[PET-OMat-S+D3(BJ) (machine-learned potential)] In2Sc3N5 (space group No. 12) (remark: without LO-TO splitting): top zone-centre optical mode = 587 cm-1
[GGA-PBE] CoIrSi2 (space group No. 4) (remark: without LO-TO splitting): top zone-centre optical mode = 406 cm-1
[GGA-PBEsol] Zn5SSe4 (space group No. 119) (remark: without LO-TO splitting): top zone-centre optical mode = 300 cm-1
[MACE-MPA-0+D3(BJ) (machine-learned potential)] InScN2 (space group No. 156) (remark: without LO-TO splitting): top zone-centre optical mode = 519 cm-1
[GGA-PBE] In2AgKSe2 (space group No. 164) (remark: without LO-TO splitting): top zone-centre optical mode = 186 cm-1
[GGA-PBEsol] Ta2MoSi6 (space group C222) (remark: without LO-TO splitting): top zone-centre optical mode = 426 cm-1
[GGA-PBEsol] Bi2Sb2S3Te3 (space group No. 8) (remark: without LO-TO splitting): top zone-centre optical mode = 236 cm-1
[SevenNet-l3i5 (machine-learned potential)] Cu3Fe (space group No. 123) (remark: without LO-TO splitting): top zone-centre optical mode = 271 cm-1
[PET-OMat-S (machine-learned potential)] GeBi2Se2Te2 (space group R-3m) (remark: without LO-TO splitting): top zone-centre optical mode = 165 cm-1
[MACE-MPA-0+D3(BJ) (machine-learned potential)] MgCaO4 (space group No. 14) (remark: without LO-TO splitting): top zone-centre optical mode = 813 cm-1
[PET-OMAD-S+D3(BJ) (machine-learned potential)] AlIn2ScN4 (space group No. 8) (remark: without LO-TO splitting): top zone-centre optical mode = 656 cm-1
[LDA] ZnPbTe2 (space group No. 186) (remark: without LO-TO splitting): top zone-centre optical mode = 215 cm-1
[GGA-PBE] Cu3InO2 (space group No. 166) (remark: without LO-TO splitting): top zone-centre optical mode = 594 cm-1
[PET-OMat-S (machine-learned potential)] NiCoFe2 (space group No. 123) (remark: without LO-TO splitting): top zone-centre optical mode = 253 cm-1
[GGA-PBEsol] Sr2K5As3 (space group No. 139) (remark: without LO-TO splitting): top zone-centre optical mode = 156 cm-1
[GGA-PBE] Ni2Ge3 (space group No. 164) (remark: without LO-TO splitting): top zone-centre optical mode = 190 cm-1
[EAM (force field)] Co4Fe (space group No. 12) (remark: without LO-TO splitting): top zone-centre optical mode = 292 cm-1
[MACE-MPA-0 (machine-learned potential)] Cd5S4Te (space group No. 160) (remark: without LO-TO splitting): top zone-centre optical mode = 267 cm-1
[GGA-PBEsol] Al2B2As3Sb (space group No. 8) (remark: without LO-TO splitting): top zone-centre optical mode = 613 cm-1
[GGA-PBE] WGeSi (space group No. 63) (remark: without LO-TO splitting): top zone-centre optical mode = 371 cm-1
[LDA] BeSnAs2 (space group R3m) (remark: without LO-TO splitting): top zone-centre optical mode = 485 cm-1
[PET-OMat-S (machine-learned potential)] ZrNiGe2 (space group Pmn21) (remark: without LO-TO splitting): top zone-centre optical mode = 269 cm-1
[SevenNet-0 (machine-learned potential)] ZnScInO4 (space group No. 160) (remark: without LO-TO splitting): top zone-centre optical mode = 585 cm-1
[EAM (force field)] Co2Cu (space group I4/mmm) (remark: without LO-TO splitting): top zone-centre optical mode = 267 cm-1